| Crystal | Space group | Case | Functional | Remark | Substitutional energy [eV] |
|---|---|---|---|---|---|
| CdHgSeTe | R3m | As_{Se}, 1 in 7 | SevenNet-l3i5 (machine-learned potential) | - | 1.0 |
| monoclinic ZrO2 | P21/c | S_{O} (4-fold site), 1 in 16 | DFT-PBEsol | doubtful: it includes the strain energy of another functional's geometry | 4.6 |